Computed values

Mg2Zn2Se3Te (space group Cm) by LDA => directionally averaged hole effective mass (harmonic mean) 0.310 mₑ